Formula & Space group & Case & Method & Remark & Result \\
\hline
SiI2N(C(CH3)(NCH3))(CH3)* on NiSi(111) (Ni/Si termination) & - & - & rev-vdW-DF2 & some starts fell apart, so it may be short-lived & smallest bond length between N of the adsorbate and Si of the surface 1.93 Å; smallest bond length between C of the adsorbate and Si of the surface 1.99 Å; smallest bond length between Si of the adsorbate and Ni of the surface 2.20 Å; maximum C-N bond length within the adsorbate 1.62 Å; adsorbate C–C bond length 1.52 Å; N–Si bond distance in the adsorbate 1.75 Å \\
amorphous InGaZnO4 & - & O atom (bonded to 1 In and 2 Zn; to 1 In and 3 Zn without the defect; 2.12 Å from the defect) at an O vacancy (charge +2; the missing O was bonded to 2 In and 1 Zn; nearest metals In at 2.0 Å, In at 2.1 Å, Zn at 2.8 Å, Zn at 3.5 Å and Ga at 3.6 Å) & HSE06 on r2SCAN geometries & such values missed their lab check; a learned potential made the glass; includes a lasting rearrangement of the glass & ¹⁷O quadrupolar coupling constant C_Q 5.31 MHz \\
wurtzite AlN & - & Ta_Al & HSE06 & - & FWHM at 300 K of the luminescence from hole capture by a centre of charge +1 0.64 eV \\
F-modified Si(100) (6.8 F atoms/nm² added to the clean p(2×2) buckled-dimer surface) & - & recoil ejection of F from the surface, one trajectory with 6.918 eV imparted along the outward normal to the topmost atom, F, held to the surface by 1 F-Si bond, 1.18 nm² surface cell at 0 K & r2SCAN molecular dynamics & - & perpendicular kinetic energy E_⊥ of F at 6.73 fs 5.22 eV; perpendicular kinetic energy E_⊥ of F at 14.88 fs 3.23 eV; perpendicular kinetic energy E_⊥ of F at 25.39 fs 1.84 eV; perpendicular kinetic energy E_⊥ of F at 36.53 fs 1.19 eV; perpendicular kinetic energy E_⊥ of F at 53.01 fs 0.78 eV \\
bare Cu(111) & - & reaction SiH3(NiPr2) → SiH2(NiPr2)* + H* (SiH3(NiPr2) = (diisopropylamino)silane) at a full inhibitor layer of aniline (bound by aniline → C6H6N* + ½ H2; 5.4 per nm²), less one molecule per cell,, 1.48 nm² cell, gas at 10 Pa & transition-state theory on r2SCAN+rVV10 & not checked against measurements; assumes that the H is carried off; from a constrained structure, not a true saddle; with estimated vibrations & log10 of the net rate per site in s⁻¹ at 150 °C, for this reaction in the absence of competing ones -21.8; log10 of the net rate per site in s⁻¹ at 250 °C, for this reaction in the absence of competing ones -17.9; log10 of the net rate per site in s⁻¹ at 350 °C, for this reaction in the absence of competing ones -15.2 \\
Mo(CO)6 adsorbed on α-cristobalite SiO2(101) with 2.4 –OSi(CH3)3 and 2.4 –OH per nm² & - & not dissociated, surface concentration 0.61E14 cm-2 & r2SCAN+rVV10 & one of several forms of this termination & surface distortion energy 0.02 eV; E_def(adsorbate) 0.01 eV; interaction energy of the deformed adsorbate and surface -0.53 eV; change in nonlocal dispersion energy on adsorption -0.39 eV \\
a-InGaZnO (In:Ga:Zn = 1:2:1) & - & Ga atom (neighbours O at 1.85, 1.88, 1.89 and 1.92 Å; nearest metal Zn at 2.77 Å; 2.91 Å from the defect) at an O vacancy (charge +2; the missing O was bonded to 1 In and 2 Ga; nearest metals In at 1.8 Å, Ga at 2.1 Å, Ga at 2.9 Å, Zn at 3.2 Å and Ga at 3.3 Å) & HSE06 on r2SCAN geometries & such values missed their lab check; a learned potential made the glass & nuclear quadrupole coupling constant C_Q of ⁷¹Ga 14.3 MHz; electric field gradient asymmetry parameter 0.21 \\
gas-phase dissociation TaF5(NCMe) → TaF4(NCMe) + F & - & NCMe: acetonitrile & B2GP-PLYP-D3(BJ)//ωB97X-D3(BJ) & not checked against measurements & bond dissociation energy (BDE) at 0 K 6.28 eV \\
aqueous conversion of [Ce(H2PO4)(H2O)8]³⁺ (tricapped trigonal prismatic, singlet, ligand bound by 1 phosphoryl O, protonated at phosphoryl O ×2) to [Ce(H3PO4)(OH)(H2O)5]³⁺ (capped octahedral, singlet, ligand bound by 1 phosphoryl O, protonated at phosphoryl O ×3) & - & balanced by liquid water; ligand, in any protonation state: phosphate & ωB97M-V/SMD//B3LYP-D4 with 12 explicit outer waters and a learned potential's vibrations & not checked against measurements; unsure by about 10 kJ/mol & standard-state Gibbs free energy change (25 °C) 0.0 kJ mol⁻¹ \\
amorphous SiCN:H with a hydrogen content of 39 at.% (simulation cell Si36N22C28H54) & - & reaction Si-N + NH3 → Si-NH2 + H-N of one molecule with one Si-N bond, one typical 1.72 Å Si–N bond, bonded neighbours: 2 N and 2 C for the target Si, 3 Si for the outgoing N, whose back-bonds lie at 113° and 121° to the bond & transition-state theory on r2SCAN+rVV10 & not checked against measurements; the glass is a bond-switching model; the attacked bond doesn't fully break; a higher saddle may lie on the way; no tunnelling or back reaction & log10 of the frequency factor in s⁻¹ at 900 °C, zero-point term included 9.9 \\
free-standing (001) slab of polar orthorhombic (Pca21) Hf0.5Zr0.5O2 with 6 cation layers & - & polar axis c, Hf and Zr in alternate planes, 1×2 cell, with 2 × (OH⁻ added on the positive face and H⁺ added on the negative face), doped with 1 La for Hf and 1 interstitial H per 53 Å² cell, dopants in the outermost cation layer at the polarization's positive face & PBEsol on r2SCAN+rVV10 geometries & not checked against measurements & energy of solution of hexagonal La2O3 with uptake of H2O and formation of monoclinic HfO2 -1.742 eV per La \\
gas-phase dissociative ionization e⁻ + Al(nPr)Cl2 → Al(nPr)Cl⁺ + Cl + 2 e⁻ & - & - & PBE0-D3(BJ)//ωB97X-D3(BJ) & not checked against measurements & E_th (thermochemical, 0 K) 11.56 eV \\
W(110) (clean surface) & - & reaction C4H9* + NH3 → C4H10 + NH2* at a full inhibitor layer of butanethiol (bound by BuSH → C4H9* + S* + ½ H2; 2.7 per nm²), 1.48 nm² surface unit cell & r2SCAN+rVV10 & - & transition-state Bader charge of the reacting N atom -1.21 e; transition-state Bader charge of the reacting H atom 0.39 e \\
interstitial C at the coincidence interface of tetragonal MoSi2(110) with N-terminated wurtzite AlN(000-1) & - & 1 solute per 0.71 nm², 4:9 surface unit cell match, twist angle 0.1°, AlN strain -2.8% and -3.1% & r2SCAN & this method missed its lab check; an idealized interface, with no sites tried inside the AlN; the fracture surfaces are metastable; the conductor would break within itself first & free-surface minus interface segregation energy per solute atom (Rice-Wang, negative = embrittling), with the solute on the MoSi2 fracture surface -1.62 eV; change in ideal work of separation per unit area on solute segregation, solute remaining on the MoSi2 surface -0.37 J/m^2 \\
gaseous GaCl2(dmp) & - & name: dichloro(3-dimethylaminopropyl)gallium & B2GP-PLYP-D3(BJ)//ωB97X-D3(BJ) & not checked against measurements & vertical IP 9.48 eV; adiabatic ionisation energy 8.48 eV; electron affinity (adiabatic, anion rearranged) 0.00 eV; vertical electron detachment energy of the rearranged anion 2.28 eV \\
ZnO & P63mc & basal 90° Shockley partial, Burgers vector 1/3⟨1-100⟩, line along ⟨11-20⟩, glide plane (0001), core structure: glide set, unreconstructed, dipole array with cores 15 Å apart & dielectric-dependent r2SCAN hybrid on r2SCAN geometries & the same calculation in r2SCAN missed its lab check; the cell has little or no gap, so it may not be converged; an electronic state is unsure & E_core − E_core(lowest structure in r2SCAN), O/Zn core average 0.024 eV/Å \\
product complex (PC) for InF3 + HI → InF2I + HF (protolysis, gas phase) & - & spin singlet & ωB97M-V//ωB97X-D3(BJ) & not checked against measurements & H_rel (298 K, separated reactants as zero) -150.1 kJ mol⁻¹ \\
2-atom Rh cluster on chlorinated monoclinic HfO2(-111), with 2.3 terminal Cl and 6.9 bridging Cl per nm² & - & lowest-energy motif found, surface reactions not excluded & r2SCAN+rVV10 & this method missed its lab check; an atom lies within the surface; it reacts with the surface, and a lower structure may well be missing & formation energy per atom relative to the bulk metal 2.03 eV; binding energy per atom relative to free atoms (positive = bound) 3.75 eV \\
AlP & F-43m & interstitial Frank partial, b = 1/3⟨111⟩, ξ = ⟨110⟩, SF plane (111), best core geometry from the search, dipole configuration under periodic boundary conditions, core spacing 19 Å & r2SCAN & not checked against measurements & E_c at r_0 = b, Al/P core average 0.980 eV/Å; total energy per unit length of dislocation line, E_core + E_el + E_SF, Al/P core average 1.206 eV/Å; Kb²/4π 0.360 eV/Å; volume change per unit dislocation length, Al/P core average 0.3 Å³/Å \\
gas-phase reaction HfCpCl3 + Si(OH)(OSiH3)3 → HfCp(OH)Cl2 + SiCl(OSiH3)3 & - & second reactant: a molecular model of a lone silanol; surface modeled: silica & ωB97M-V//ωB97X-D3(BJ) & another of the model's groups binds in the highest saddle, which may lie too low & κ_Eck at 100 °C for the highest-lying TS 1; κ_Eck at 200 °C for the highest-lying TS 1; κ_Eck at 300 °C for the highest-lying TS 1; κ_Eck at 400 °C for the highest-lying TS 1 \\
gaseous TaCl2Br & - & name: bromodichlorotantalum & ωB97M-V//ωB97X-D3(BJ) & a ground state's spin is unsure & cation energy change on optimisation from the neutral molecule's geometry -0.30 eV; ΔE_relax (anion, neutral geometry → anion geometry) -0.24 eV \\
InF3(01-12) & - & ligand transfer F* + BCl3 → Cl* + BFCl2, which hands Cl to a top In atom (originally bonded to 6 F; already with 1 Cl in place of as many F), surface unit cell of 1.17 nm² & transition-state theory on r2SCAN+rVV10 & this method missed its lab check on barriers & log10(rate/s⁻¹) per free site, from the gas at 1 Torr and 350 °C 1.8; log10 of the rate coefficient in s⁻¹ for crossing the activation barrier from the adsorbed state, 150 °C 1.6; log10 of the rate coefficient in s⁻¹ for crossing the activation barrier from the adsorbed state, 250 °C 3.7; log10 of the rate coefficient in s⁻¹ for crossing the activation barrier from the adsorbed state, 350 °C 5.2 \\
amorphous Al2O3/amorphous InGaZn4O7 heterostructure & - & Al atom (bonded to 5 O at 1.74 to 2.09 Å; 5.4 Å into the amorphous Al2O3 from the interface) in a stack & PBEsol ΔSCF on HSE06 geometries & atoms' shifts narrowly missed their lab check; one small model of the interface; the frozen core made Al's shifts 12% off in test molecules & Al 2p core-level shift with respect to the mean binding energy in the a-Al2O3 interior -0.02 eV; initial-state (IS) term of the Al 2p core-level shift (CLS) with the mean line inside the amorphous Al2O3 taken as zero 0.05 eV; Al 2p binding-energy shift due to final-state effects (reference: average line inside the amorphous Al2O3 film) -0.07 eV \\
MoOBr/Mo(111) & - & - & rev-vdW-DF2 & - & ΔZPVE on adsorption 0.04 eV; net adsorbate charge (Bader partitioning of the electron density) -1.06 e; ΔΦ_ads at an area of 1.2 nm² per adsorbate 0.14 eV; highest harmonic wavenumber of the adsorbate 519 cm-1 \\